With DFT (r2SCAN), we obtain for orthorhombic InGaAlAsSb2 in C222, no. 21 (remark: doubtful: the cell and its end members may not have kept one structure) a mixing enthalpy with respect to F222 In2AlAsSb2 and F222 Ga2AlAsSb2 of 10.14 meV/atom.